cubic Sc2Pd2O7 (Fd-3m, cubic), neutral O vacancy
functional: r2SCAN
vacancy-induced change in total magnetic moment: 0.00 μ_B